Simulation summary

Crystal & Symmetry & Method & Plasma energy ħω_p [eV] & Root-mean-square Fermi velocity [×10⁵ m/s] & Resistivity–mean free path product (ρλ) [×10⁻¹⁶ Ω m²] & Lowest free-carrier plasma energy [eV] & ω$_{p}$,max [eV] & ρλ product along the best axis [×10⁻¹⁶ Ω m²] \\
\hline
ScBC & #71 & r²SCAN & 3.78 & 6.79 & 24.9 & 3.46 & 4.22 & 20.1 \\
Sr2CuAuSb2 & P-6m2 & r2SCAN+rVV10 & 0.57 & 4.53 & 931 & 0.19 & 0.68 & 689 \\
β-Sb$_{2}$Te$_{3}$ & - & r2SCAN+rVV10 & 5.83 & 13.3 & 20.1 & 1.20 & 9.91 & 7.04 \\
BaZr$_{2}$Se$_{4}$ & #63 & r2SCAN+rVV10 & 1.60 & 2.60 & 56.5 & 0.94 & 2.12 & 36.5 \\
La$_{5}$Ni$_{2}$Ge & #140 & r²SCAN & 2.37 & 2.98 & 27.5 & 1.66 & 2.66 & 22.9 \\
Ca$_{2}$Co$_{2}$Sn$_{2}$C & #12 & r²SCAN & 2.83 & 4.03 & 26.3 & 1.65 & 3.86 & 14.0 \\
ScGeTe$_{3}$ & #11 & r2SCAN+rVV10 & 2.28 & 4.05 & 41.2 & 1.05 & 3.41 & 19.4 \\
IrZnIn2 & P63/mmc & r²SCAN & 5.02 & 9.12 & 18.0 & 3.55 & 5.61 & 14.6 \\